[r2SCAN] SrAuAs (P-6m2), (11-20) surface, 4.4 Å film: specific surface energy = 0.82 J/m^2
[LAK] ordered Hf0.5Zr0.5GeO4 (Pm), neutral vacant O site (site 1 of 8), 24-atom cell, from the pure elements (remark: doubtful: it includes the strain energy of another functional's geometry): defect formation energy = 5.20 eV
[LDA] Ni2As (111) (Fm-3m), 9.3 Å film (remark: doubtful: it includes the strain energy of another functional's geometry): specific surface energy = 1.03 J/m^2
[r2SCAN+D3(BJ)] NbWV2S8 (Pmm2), neutral vacant S site (next to 1 V and 2 W), 24-atom cell, from the pure elements (remark: doubtful: it includes the strain energy of another functional's geometry): defect formation energy = 3.40 eV
[SOGGA] SrPd12 (Immm), neutral N at an interstitial site, 26-atom cell, Pd-rich (remark: doubtful: it includes the strain energy of another functional's geometry): defect formation energy = 0.38 eV
[r2SCAN] Ti4MnAu3 (P4/mmm), Zr incorporated on the Ti sublattice (13-fold site), 6.25% Zr: length of lattice vector a = 2.994 Å, unit-cell edge length c = 14.44 Å, mean dopant–neighbour distance over the 13 closest atoms = 2.853 Å, atomic volume change ΔΩ/Ω0 = 1.401 %
[PBEsol+DMFT] Mn3NiP4 (Pm): calculated Eg = 0.00 eV
[r2SCAN] CdHg4Te5 (Imm2): length of lattice vector a = 4.651 Å, b-axis lattice constant = 23.23 Å, unit-cell edge length c = 6.564 Å, ρ_calc = 7.272 g/cm^3, average distance from each atom to its closest neighbor = 2.842 Å, shortest interatomic contact = 2.839 Å
[PBEsol] ordered Cs0.25Rb0.75AuO (Imm2): polycrystalline shear modulus in the Voigt-Reuss-Hill approximation = 11.68 GPa, E_VRH = 30.79 GPa, highest Gamma-point phonon wavenumber of the calculated cell = 548.1 cm-1, mixing enthalpy with respect to I4/mmm RbAuO and I4/mmm CsAuO = 4.297 meV per atom, ν_VRH = 0.318, aggregate compressional wave velocity VP = 2.484 km/s
[TASK] Mo2Zn9Al3 (P-3m1), neutral Zn antisite on the Mo site, 42-atom cell (remark: doubtful: the average over energy may be far from the value at the Fermi level itself, and can even change the other way): near-Fermi-level density of states (DOS, window half-width ≈ 0.4 eV) = 0.216 states/eV per atom
[HSE12s] Au3Ag6In2 (001) (C2/m), 10.1 Å film: WF = 4.13 eV
[HSE06] W2CoRuCu3Ni (C2/m) (remark: doubtful): polycrystalline shear modulus in the Voigt-Reuss-Hill approximation = 82.27 GPa, E_VRH = 218.0 GPa, ν_VRH = 0.325, aggregate compressional wave velocity VP = 5.050 km/s, aggregate shear-wave velocity VS = 2.571 km/s, Debye temperature (elastic) = 365.2 K